DFT results

According to r2SCAN+rVV10, monoclinic AgLaBaTe3 (P21/m) has a gap slope with pressure of -54.6 meV/GPa, a calculated gap slope with log volume of 1.86 eV, a calculated least direct gap slope with log volume of 1.13 eV and a hydrostatic bulk modulus of 34.1 GPa.

At the DFT (r2SCAN) level, trigonal MoAgTeO6 (P-31c) shows a nearest neighbours (Te–O) of 1.95 Å, a nearest neighbours (Mo–O) of 1.97 Å and a nearest neighbours (Ag–O) of 2.50 Å.